First-principles data

Within DFT-r2SCAN, AlBiO3 (R3m) (-1.2% equibiaxial strain in (0001)) (remark: doubtful) is found to have a d_min(Bi–first shell) of 2.267 Å and a longest Bi–neighbour distance in the first coordination sphere of 2.267 Å.